At the rev-vdW-DF2 level, Co(acac)2 adsorbed on Co/Si-terminated CoSi2(110) (acac: acetylacetonate) shows a max. Co-O bond length (adsorbate) of 1.99 Å and a max. C-O bond length (adsorbate) of 1.45 Å.